MnW5Si2 (P-4m2) | MACE-MPA-0 (machine-learned potential) | isotropic aggregate VS 2.862 km s⁻¹ | Debye temperature from elastic constants 390.3 K
ScInY₂N₄ (Cm) | PBEsol | isotropic aggregate VS 4.073 km s⁻¹ | Debye temperature from elastic constants 571.1 K
BaSrN₆Cl₂ (Pm) | SevenNet-0 (machine-learned potential) | isotropic aggregate VS 2.291 km s⁻¹ | Debye temperature from elastic constants 283.8 K
Na₄H₂O₂BrCl (Pm) | SevenNet-0 (machine-learned potential) | isotropic aggregate VS 1.865 km s⁻¹ | Debye temperature from elastic constants 243.7 K
Li₂Al₂SSe₃ (C2) | PBEsol | isotropic aggregate VS 2.381 km s⁻¹ | Debye temperature from elastic constants 282.8 K
Ga₂TaNbO₈ (Cm) | SevenNet-l3i5+D3(BJ) (machine-learned potential) | isotropic aggregate VS 3.132 km s⁻¹ | Debye temperature from elastic constants 448.5 K
BaCaMo₂O₈ (I-4) | vdW-DF2 | isotropic aggregate VS 2.497 km s⁻¹ | Debye temperature from elastic constants 331.0 K
RbLi₂InBrCl₅ (P1) | PBEsol | isotropic aggregate VS 1.616 km s⁻¹ | Debye temperature from elastic constants 177.0 K
Ni₉CuAg₂ (C2/m) | MACE-MPA-0 (machine-learned potential) | isotropic aggregate VS 2.776 km s⁻¹ | Debye temperature from elastic constants 402.0 K
Zn₃Ga₃Sb₂AsS₃ (Cm) | PET-OMat-S (machine-learned potential) | isotropic aggregate VS 2.582 km s⁻¹ | Debye temperature from elastic constants 295.1 K
Cu₂InAlSe₂S₂ (P1) | PET-MAD-S 1.6 (machine-learned potential) | isotropic aggregate VS 2.333 km s⁻¹ | Debye temperature from elastic constants 280.9 K
Hf3TaPd2Si4 (Cm) | MACE-MPA-0 (machine-learned potential) | isotropic aggregate VS 2.999 km s⁻¹ | Debye temperature from elastic constants 393.1 K